First-principles data

HLE16 predicts that ordered ZnSe0.25Te0.75 (space group I-42m, tetragonal) has an average electronic part of the relative permittivity of 6.095 and a directionally averaged long-wavelength refractive index of 2.469. MACE-MPA-0 (machine-learned potential) gives CaSb2ZrO6 (space group R3, rhombohedral) a compression modulus of 47 GPa. PBEsol predicts that BaSrPtSi (space group R3m) has a density of states N(E) averaged over approximately EF ± 0.2 eV of 0.771 states/eV per atom, a mean magnitude of the group velocity on the Fermi surface of 2.955 10⁵ m/s, a Hill-averaged shear modulus GH of 8.49 GPa, a polycrystalline Young's modulus (Hill) of 22.54 GPa, a single-crystal elastic constant C11 of 59.70 GPa and a single-crystal elastic constant C12 of 22.32 GPa. MS1 gives half-Heusler PtMgSb (space group F-43m, cubic) a mean atomic volume of 20.6 Å³ per atom. r2SCAN predicts that AlFeCr2 (space group Pmmm, orthorhombic) (remark: doubtful: it relaxed to a cell whose proportions differ from the given one's by over 8%) has a lowest zone-center optical phonon frequency (negative if imaginary) of 186.3 cm^-1. r2SCAN predicts that SnHfTa2Se8 (space group C2/m, monoclinic) (remark: doubtful: it includes the strain energy of another functional's geometry) has a TaSnSe4–TaHfSe4 mixing energy (P2/m endmembers as reference) of 10.05 meV atom⁻¹. r2SCAN predicts that Nb4Co4Ga2BiSb (space group I-4) has a mean atomic volume of 16.6 Å³ per atom. PBEsol gives CuTiGe (space group P-62m, hexagonal) a single-crystal elastic constant C33 of 223.4 GPa, a single-crystal elastic constant C44 of 110.1 GPa, an isotropic Poisson ratio (VRH) of 0.269, a polycrystalline longitudinal elastic wave velocity vl of 5.997 km s⁻¹, a transverse elastic wave velocity in the polycrystal of 3.371 km s⁻¹ and a ΘD (elastic) of 462.2 K. PBEsol predicts that Ga4BNP4 (space group Cm) has a theoretical VBM–CBM gap of 0.37 eV. PBEsol predicts that AgNiTi4 (space group Cmmm, orthorhombic) has a density of states N(E) averaged over approximately EF ± 0.2 eV of 0.698 states/eV per atom, a Hill-averaged shear modulus GH of 54.07 GPa, a polycrystalline Young's modulus (Hill) of 143.7 GPa, an isotropic Poisson ratio (VRH) of 0.329, a polycrystalline longitudinal elastic wave velocity vl of 5.750 km s⁻¹ and a transverse elastic wave velocity in the polycrystal of 2.902 km s⁻¹. TM gives Cs2PdH2 (space group I4/mmm) an E_f of -0.21 eV per atom. PBEsol predicts that antiperovskite La3AlN (space group Pm-3m) has a lowest zone-center optical phonon frequency (negative if imaginary) of 73.73 cm^-1.